Calculated properties

vacuum-separated HfO₂ (110) slab containing 4 cation planes and constructed from the tetragonal structure (space group P42/nmc), orientation given for a 3.6 × 3.6 × 5.2 Å bulk cell, each surface carrying 2 adsorbed H₂O per 26 Å² by r²SCAN+rVV10 (remark: not checked against measurements) → mean bond length in cation layer 1 (counted from the surface, mean of both faces) 2.182 Å, mean bond length in cation layer 2 (counted from the surface, mean of both faces) 2.126 Å